First-principles data

With r²SCAN, we obtain for WCrO4 in P-1 a mean free path above which phonons carry half of the heat at room temperature (Boltzmann transport, r²SCAN) of 125.1 nm and a proportion of heat-carrying phonon scattering due to four-phonon interactions in an r2SCAN BTE calculation at room temperature of 1.9 %.

Calculations on Sc2PdB3C3Bi in P-6 with r²SCAN yield a mean free path above which phonons carry half of the heat at room temperature (Boltzmann transport, r²SCAN) of 26.9 nm and a proportion of heat-carrying phonon scattering due to four-phonon interactions in an r2SCAN BTE calculation at room temperature of 5.4 %.

Calculations on Zn2HgSb3 in Pbca with r²SCAN yield a mean free path above which phonons carry half of the heat at room temperature (Boltzmann transport, r²SCAN) of 60.7 nm, an isotropic average of the lattice thermal conductivity tensor at room temperature without isotopic disorder (phonon Boltzmann equation, r2SCAN meta-GGA) of 0.63 W m⁻¹ K⁻¹ and a proportion of heat-carrying phonon scattering due to four-phonon interactions in an r2SCAN BTE calculation at room temperature of 16.4 %.

With r2SCAN+rVV10, we obtain for PtNiS2Cl2 in R-3m a mean free path above which phonons carry half of the heat at room temperature (Boltzmann transport, r²SCAN) of 96.3 nm and a proportion of heat-carrying phonon scattering due to four-phonon interactions in an r2SCAN BTE calculation at room temperature of 9.0 %.